a-Al$_{2}$O$_{3}$ with an OH site density of 7.2 sites/nm², dicarbonyl(methylcyclopentadienyl)(nitrosyl)molybdenum adsorbed, simulation cell cross-section 1.11 nm²
functional: HSE06-D3(BJ)//r2SCAN+rVV10
remark: not checked against measurements; one patch of a glass that a learned potential made; the slab has a lower form
molecular adsorption energy (negative if bound): -1.19 eV

W (110), bare, tricarbonyl(trimethylenemethane)ruthenium adsorbed on a full inhibitor layer of acetic acid (bound by AcOH → C2H3O2* + ½ H2; 7.4 per nm²), simulation cell cross-section 1.48 nm²
functional: rev-vdW-DF2//r2SCAN+rVV10
remark: not checked against measurements
molecular adsorption energy (negative if bound): -0.31 eV

amorphous Si$_{3}$N$_{4}$ surface with 4.3 NH$_{2}$ nm⁻² and 4.3 NH nm⁻², bis(ethylcyclopentadienyl)ruthenium adsorbed on a full inhibitor layer of benzoic acid (bound by PhCOOH + NH2* → C7H5O2* + NH3; 4.3 per nm²), less one molecule per cell,, simulation cell cross-section 1.16 nm²
functional: rev-vdW-DF2//r2SCAN+rVV10
remark: not checked against measurements; one patch of a glass that a learned potential made; the slab has a lower form
molecular adsorption energy (negative if bound): -0.71 eV

a-TiO$_{2}$ with an OH site density of 4.1 sites/nm², tricarbonyl(trimethylenemethane)ruthenium adsorbed on a full inhibitor layer of acetylacetone (enol) (bound by Hacac + OH* → C5H7O2* + H2O; 2.0 per nm²), simulation cell cross-section 1.46 nm²
functional: optB88-vdW//r2SCAN+rVV10
remark: not checked against measurements; one patch of a glass that a learned potential made
molecular adsorption energy (negative if bound): -1.04 eV

amorphous HfO2 with 6.7 OH per nm², H2O adsorbed on a full inhibitor layer of acetic acid (bound by AcOH + OH* → C2H3O2* + H2O; 6.7 per nm²), 1.19 nm² cell
functional: r2SCAN+rVV10
remark: this method missed its lab check on layers' densities and losses; one patch of a glass that a learned potential made
molecular adsorption energy (negative if bound): -0.64 eV

native oxide of Co metal (wurtzite CoO(0001) model, 5.7 bridging OH groups per nm²), HfCl4 adsorbed on a full inhibitor layer of acetic acid (bound by AcOH + OH* → C2H3O2* + H2O; 5.7 per nm²), less one molecule per cell,, simulation cell cross-section 1.40 nm²
functional: r2SCAN+rVV10
remark: not checked against measurements; includes a rearrangement of the surface
molecular adsorption energy (negative if bound): -2.15 eV

methyl-functionalized amorphous SiO$_{2}$ (model of SiOCH) with 2.8 Si-CH$_{3}$/nm² and 1.4 OH/nm², bis(ethylcyclopentadienyl)ruthenium adsorbed on a full inhibitor layer of HCOOH (bound by HCOOH + OH* → CHO2* + H2O; 1.4 per nm²), less one molecule per cell,, simulation cell cross-section 1.45 nm²
functional: optB88-vdW//r2SCAN+rVV10
remark: not checked against measurements; one patch of a glass that a learned potential made; the slab may have a lower form
molecular adsorption energy (negative if bound): -0.88 eV

bare Cu(111), NH3 adsorbed on a full inhibitor layer of acetic acid (bound by AcOH → C2H3O2* + ½ H2; 6.7 per nm²), 1.48 nm² cell
functional: rev-vdW-DF2//r2SCAN+rVV10
remark: r2SCAN+rVV10 missed its lab check on layers' densities and losses; includes a rearrangement of the surface
molecular adsorption energy (negative if bound): -0.33 eV

amorphous Ta2O5 with 4.7 OH per nm², tricarbonyl(trimethylenemethane)ruthenium adsorbed on a full inhibitor layer of butanethiol (bound by BuSH + OH* → C4H9S* + H2O; 3.1 per nm²), 1.27 nm² cell
functional: r2SCAN+rVV10
remark: not checked against measurements; one patch of a glass that a learned potential made; the slab has a lower form
molecular adsorption energy (negative if bound): -0.69 eV

bare Ru(0001), MoCl5 adsorbed on a full inhibitor layer of acetic acid (bound by AcOH → C2H3O2* + ½ H2; 7.6 per nm²), 1.57 nm² cell
functional: rev-vdW-DF2//r2SCAN+rVV10
remark: not checked against measurements; the adsorbed precursor is ionized, so this holds only at about one per cell
molecular adsorption energy (negative if bound): -1.35 eV

clean (100) surface of TiN, HfCl4 adsorbed on a full inhibitor layer of butanethiol (bound by BuSH → C4H9S* + ½ H2; 5.6 per nm²), simulation cell cross-section 1.78 nm²
functional: rev-vdW-DF2//r2SCAN+rVV10
remark: not checked against measurements; the reference layer relaxed to a lower form
molecular adsorption energy (negative if bound): -0.28 eV

Mo (110), bare, bis(ethylcyclopentadienyl)ruthenium adsorbed on a full inhibitor layer of butylphosphonic acid (bound by BuPO3H2 → PC4H10O3* + ½ H2; 5.9 per nm²), less one molecule per cell,, simulation cell cross-section 1.54 nm²
functional: rev-vdW-DF2//r2SCAN+rVV10
remark: not checked against measurements; the reference layer relaxed to a lower form
molecular adsorption energy (negative if bound): -0.57 eV

Si0.5Ge0.5(100), with OH on each dimer's Si and H on its Ge, on alternate sides of the row, aniline adsorbed, simulation cell cross-section 1.22 nm²
functional: rev-vdW-DF2//r2SCAN+rVV10
remark: not checked against measurements; one random arrangement of the alloy
molecular adsorption energy (negative if bound): -0.72 eV

bare WC(0001), ending in W, bis(ethylcyclopentadienyl)ruthenium adsorbed, simulation cell cross-section 0.88 nm²
functional: optB88-vdW//r2SCAN+rVV10
remark: not checked against measurements; crowded by its periodic images; the adsorbed molecule has a nearly broken bond
molecular adsorption energy (negative if bound): -2.89 eV

amorphous WO$_{3}$ with 4.1 OH/nm² (model of the native oxide on W), butanethiol adsorbed, simulation cell cross-section 1.46 nm²
functional: r2SCAN+rVV10
remark: not checked against measurements; one patch of a glass that a learned potential made
molecular adsorption energy (negative if bound): -0.89 eV